Simulation summary

a-InGaZnO (In:Ga:Zn = 1:3:2) with one O atom replaced by N, site: O, original first shell: 3 Ga at 1.86/1.87/2.19 Å + 1 In at 2.30 Å by HISS (remark: a learned potential made the glass; not checked against measurements, and a related check on crystals missed; one site in one model) → V_O filling energy per ½N₂ (charge 0 vacant, -1 occupied, ε_F at the CBM, negative if energy is released) -0.67 eV, V_O filling energy per ½N₂ (charge +2 vacant, -1 occupied, ε_F at the CBM, negative if energy is released) -2.05 eV
amorphous InGaZnO₄ (quenching rate = 270 K/ps) with one O atom replaced by F, O site originally coordinated by Ga (1.82 Å) and two In (2.13 and 2.18 Å) by HISS (remark: a learned potential made the glass; not checked against measurements; one site in one model) → V_O filling energy per ½F₂ (charge 0 vacant, +1 occupied, ε_F at the CBM, negative if energy is released) -4.43 eV, V_O filling energy per ½F₂ (charge +2 vacant, +1 occupied, ε_F at the CBM, negative if energy is released) -5.37 eV
a-InGaZnO (In:Ga:Zn = 3:2:1) with one O atom replaced by Cl, O site, original bond lengths Ga–O 1.89 Å, Zn–O 1.94 Å, In–O 2.18 and 2.49 Å by HISS (remark: a learned potential made the glass; not checked against measurements; one site in one model) → V_O filling energy per ½Cl₂ (charge 0 vacant, +1 occupied, ε_F at the CBM, negative if energy is released) -2.04 eV, V_O filling energy per ½Cl₂ (charge +2 vacant, +1 occupied, ε_F at the CBM, negative if energy is released) -2.74 eV
N on O's site in amorphous In-Ga-Zn oxide (In:Ga:Zn = 5:1:6), at an O site originally bonded to In at 2.14 Å, In at 2.20 Å, In at 2.21 Å by r²SCAN (remark: a learned potential made the glass; not checked against measurements, and a related check on crystals missed; one site in one model) → V_O filling energy per ½N₂ (charge 0 vacant, -1 occupied, ε_F at the CBM, negative if energy is released) 1.55 eV, V_O filling energy per ½N₂ (charge +2 vacant, -1 occupied, ε_F at the CBM, negative if energy is released) 2.31 eV
a-InGaZnO (In:Ga:Zn = 4:2:3) with one O atom replaced by N, averaged across sites by HISS (remark: a learned potential made the glass; not checked against measurements, and a related check on crystals missed) → V_O filling energy per ½N₂ (charge 0 vacant, -1 occupied, ε_F at the CBM, negative if energy is released) -0.13 eV
N on O's site in amorphous In-Ga-Zn oxide (In:Ga:Zn = 2:1:2), at an O site originally bonded to Ga at 1.90 Å, In at 2.04 Å, In at 2.11 Å by HSE06 (remark: a learned potential made the glass; not checked against measurements, and a related check on crystals missed; one site in one model) → V_O filling energy per ½N₂ (charge 0 vacant, -1 occupied, ε_F at the CBM, negative if energy is released) 0.78 eV, V_O filling energy per ½N₂ (charge +2 vacant, -1 occupied, ε_F at the CBM, negative if energy is released) 1.03 eV
F_O defect in amorphous In₂O₃, averaged across sites by HSE06 (remark: a learned potential made the glass; not checked against measurements; the sites that gave a value needn't be typical) → V_O filling energy per ½F₂ (charge 0 vacant, +1 occupied, ε_F at the CBM, negative if energy is released) -4.74 eV, V_O filling energy per ½F₂ (charge +2 vacant, +1 occupied, ε_F at the CBM, negative if energy is released) -3.90 eV
nitrogen substituting for oxygen in amorphous indium gallium oxide with In:Ga = 1:2, average over 3 sites with 1 In and 2 Ga in the first shell of the replaced oxygen by HSE06 (remark: a learned potential made the glass; not checked against measurements, and a related check on crystals missed) → V_O filling energy per ½N₂ (charge 0 vacant, -1 occupied, ε_F at the CBM, negative if energy is released) 0.10 eV, V_O filling energy per ½N₂ (charge +2 vacant, -1 occupied, ε_F at the CBM, negative if energy is released) 0.45 eV
fluorine substituting for oxygen in amorphous indium zinc oxide with In:Zn = 1:5, O site, d(O–Zn) = 1.98, 2.01 Å and d(O–In) = 2.16, 2.23 Å in the pristine structure by HSE06 (remark: a learned potential made the glass; not checked against measurements; one site in one model) → V_O filling energy per ½F₂ (charge 0 vacant, +1 occupied, ε_F at the CBM, negative if energy is released) -4.64 eV, V_O filling energy per ½F₂ (charge +2 vacant, +1 occupied, ε_F at the CBM, negative if energy is released) -4.74 eV
chlorine substituting for oxygen in amorphous gallium zinc oxide with Ga:Zn = 1:1, O site, d(O–Ga) = 1.92, 1.96 Å and d(O–Zn) = 2.00, 2.21 Å in the pristine structure by r²SCAN (remark: a learned potential made the glass; not checked against measurements; one site in one model) → V_O filling energy per ½Cl₂ (charge 0 vacant, +1 occupied, ε_F at the CBM, negative if energy is released) -2.95 eV, V_O filling energy per ½Cl₂ (charge +2 vacant, +1 occupied, ε_F at the CBM, negative if energy is released) -3.28 eV
nitrogen substituting for oxygen in amorphous indium zinc oxide with In:Zn = 5:1, O site originally coordinated by two Zn at 1.86 and 1.98 Å and one In at 2.04 Å by HSE06 (relaxed in HSE06) (remark: a learned potential made the glass; not checked against measurements, and a related check on crystals missed; one site in one model) → V_O filling energy per ½N₂ (charge 0 vacant, -1 occupied, ε_F at the CBM, negative if energy is released) 2.70 eV, V_O filling energy per ½N₂ (charge +2 vacant, -1 occupied, ε_F at the CBM, negative if energy is released) 2.02 eV
fluorine substituting for oxygen in amorphous indium zinc oxide with In:Zn = 1:2, at an O site originally bonded to Zn at 1.93 Å, Zn at 2.07 Å, Zn at 2.07 Å, Zn at 2.15 Å, Zn at 2.16 Å by HISS (remark: a learned potential made the glass; not checked against measurements; one site in one model) → V_O filling energy per ½F₂ (charge 0 vacant, +1 occupied, ε_F at the CBM, negative if energy is released) -4.41 eV, V_O filling energy per ½F₂ (charge +2 vacant, +1 occupied, ε_F at the CBM, negative if energy is released) -3.30 eV